## Sc₆Zr₃SO₂ (C2/m, No. 12)
DFT-HSE06 results
density of states within about 0.4 eV of the Fermi energy: 0.603 states/eV per atom
GH: 48.38 GPa
polycrystalline Young's modulus (Hill): 124.3 GPa
highest phonon frequency at q = 0 for the cell used in the calculation: 450.9 cm⁻¹
Poisson's ratio νH in the Hill approximation: 0.284
longitudinal sound velocity vl (polycrystalline): 6.027 km s⁻¹

## ordered Ta₀.₂Nb₀.₈C (R3̄m, No. 166), neutral C vacancy (VC) (site 1 of 3), supercell of 40 atoms
DFT-r2SCAN results
mean radial shift ⟨Δr⟩ of the defect's first neighbours (negative if inward): 0.055 Å
displacement d_max of the most displaced host atom: 0.056 Å

## Zn₂SeMoO₇ (P2₁, No. 4)
DFT-HSE06 results
a-axis length: 5.144 Å
unit-cell edge length b: 8.505 Å
c lattice constant: 7.336 Å

## Al₂SiS (110) (I4̄2d, No. 122), 15.7 Å thick film
SCAN+rVV10 results
remark: doubtful: it includes the strain energy of another functional's geometry
surface energy: 0.95 J/m2

## WAl₃ (Fmmm, No. 69)
DFT-PBEsol results
atomic volume: 14.9 Å³ per atom

## Mg₅Rh₆Bi, thin film exposing the (010) face, around 13 Å thick, {110} surface in the parent cubic setting, substitutional Cd on the outermost Mg sites
DFT-HSE06 results
computed band gap: 0.00 eV

## Pd₃Sb₂S₂ (I2₁3, No. 199), neutral Sb vacancy (VSb), supercell of 28 atoms
MN12-SX results
density of states within about 0.4 eV of the Fermi energy: 0.214 states/eV per atom

## K₄ZnSb₂ (112̄0) (R3̄m, No. 166), 5.9 Å thick film
MACE-MPA-0 (machine-learned potential) results
surface energy: 0.20 J/m2